Crystal & Symmetry & Case & Functional & Remark & Result \\
\hline
cubic strontium titanate & - & K at the Ti position & HSE06 hybrid DFT & this charge state isn't settled & minimum K–O interatomic distance in charge state -1 2.31 Å; displacement of K from the lattice site in charge state -1 0.69 Å; minimum K–O interatomic distance in charge state -3 2.26 Å; displacement of K from the lattice site in charge state -3 0.01 Å \\
ordered Mg0.5Zn0.5O & Pmc2_1 & K at the Mg position, alloy with ordered site occupancies & HSE06 hybrid DFT & - & minimum K–O interatomic distance in charge state +1 2.37 Å; displacement of K from the lattice site in charge state +1 0.18 Å; minimum K–O interatomic distance in charge state 0 2.39 Å; displacement of K from the lattice site in charge state 0 0.19 Å; minimum K–O interatomic distance in charge state -1 2.40 Å; displacement of K from the lattice site in charge state -1 0.17 Å \\
rutile germanium dioxide & - & K interstitial & DD-RSH-CAM & - & minimum K–O interatomic distance in charge state +1 2.15 Å \\